Computed values

compound, case, theory, remark, activation barrier from reactants adsorbed at infinite separation [eV]
conversion of adsorbed MoBr4 and adsorbed SiCl3 into adsorbed MoBr3 and adsorbed SiBrCl3 on Si-terminated tetragonal MoSi2(112), -, rev-vdW-DF2, "this method missed its lab check; close to its periodic image, so may depend on the cell's size; further bonds break past the saddle", 1.43
surface step CH3C(C)C(CH2)CH3* + O* → CH3C(CH2)C(C)CH2* + OH* on the (10-15) face of ruthenium, -, r2SCAN+rVV10//rev-vdW-DF2, the same calculation in rev-vdW-DF2 missed its lab check, 1.48
surface reaction C5H4(C2H5)* + O* → cyclo[C(CHCH3)CHCHCHCH]* + OH* on the (211) facet of Rh, -, rev-vdW-DF2, this method missed its lab check, 1.08
surface step MoOCl3* + Si* → MoOCl2* + SiCl* on the (110) face of molybdenum, -, r2SCAN+rVV10//rev-vdW-DF2, the same calculation in rev-vdW-DF2 missed its lab check, 1.36
the reaction CH3NCH* + O* → CH3NC* + OH* on Cu(111), -, RPBE//rev-vdW-DF2, -, 0.45
reaction MoCp2* + H* → Mo(Cp)* + CpH* on Si-terminated Mo3Si(110), -, RPBE//rev-vdW-DF2, "the saddle is only one stage's, and another may be higher; DFT didn't follow the whole path", 0.34
the reaction Ir(Cp)* + O* → Ir* + cyclo[CH(O)CHCHCHCH]* on Ir(111), -, rev-vdW-DF2, "this method missed its lab check; the saddle is only one stage's, and another may be higher; a much lower path may exist; DFT didn't follow the whole path", 2.44
reaction of adsorbed SiN(CH3)2 with adsorbed H to give adsorbed HN(CH3)2 and adsorbed Si on the Si-terminated (112) surface of tetragonal WSi2, -, optB88-vdW//rev-vdW-DF2, "the same calculation in rev-vdW-DF2 missed its lab check; the saddle is only one stage's, and another may be higher; DFT didn't follow the whole path", 1.27
the reaction CH3N(CH2)CH2CH(CH3)O* + O* → CH3N(CH)CH2CH(CH3)O* + OH* on Ni(111), -, rev-vdW-DF2, this method missed its lab check, 1.26
surface reaction AlH3I(ads) + TaI4(ads) → TaHI4(ads) + AlH2I(ads) on Al-terminated Al3Ta(110), -, r2SCAN+rVV10//rev-vdW-DF2, the same calculation in rev-vdW-DF2 missed its lab check, 0.92
reaction Co(iPr-amd)2* + O* → Co(iPr-amd)* + CH3CH(CH3)NC(CH3)(O)NCH(CH3)CH3* on Co(0001), "iPr-amd: N,N'-diisopropylacetamidinate", r2SCAN+rVV10//rev-vdW-DF2, "the same calculation in rev-vdW-DF2 missed its lab check; its magnetic state may differ from rev-vdW-DF2's; the barrier may be far too high, as the path may not begin at the reactant's lowest pose; only an estimate, as no saddle converged", 2.88
surface reaction TiBr4(ads) + AlCl2(ads) → AlBrCl2(ads) + TiBr3(ads) on Al-terminated Al3Ti(110), -, r2SCAN+rVV10//rev-vdW-DF2, the same calculation in rev-vdW-DF2 missed its lab check; may include the slab's own magnetism; the program warned about an electronic state, 0.22
"surface reaction Ti(C2H5)I3(ads) + H(ads) → TiI3(ads) + C2H6(ads) on γ-TiAl(110), Al-terminated", -, optB88-vdW//rev-vdW-DF2, the same calculation in rev-vdW-DF2 missed its lab check; a much lower path may exist, 1.44